Simulation summary

[r2SCAN+D3(BJ)] β-TeO2 (Pbca), -4.5% biaxial strain in the (001) plane, other dimensions held (remark: doubtful): directionally averaged hole effective mass (harmonic mean) = 0.827 mₑ
[r2SCAN+D3(BJ)] trigonal Se₂TaTe₂Zr (#164): calculated band-gap energy = 0.00 eV
[HSE06+D3(BJ)] trigonal S₅Sn₃TaTe₃ (#156): calculated band-gap energy = 0.00 eV
[DFT-HSE06] monoclinic Ba₂Bi₂O₇ (#12): E_form = -1.55 eV atom⁻¹
[r2SCAN+D3(BJ)] TaPt2S3Se3 (Cm), +2.4% biaxial strain in the (100) plane: maximum distance from Ta to its first-shell neighbors = 3.045 Å, strain along the (100) plane normal = -2.638 %
[DFT (LDA)] tetragonal ordered Sn₀.₆₂₅Ge₀.₃₇₅O (#99), +1.5% (001) biaxial strain, out-of-plane dimension fixed: directionally averaged hole effective mass (harmonic mean) = 1.823 mₑ
[DFT-HSE06] tetragonal Al₂CuMnPt₂Ti₂ (#115): average DOS within approximately ±0.2 eV of the Fermi level = 0.115 states/eV per atom
[DFT-r2SCAN] orthorhombic Au₂YZn₅ (#71), -0.75% biaxial strain parallel to (001): atomic volume = 17.5 Å³ per atom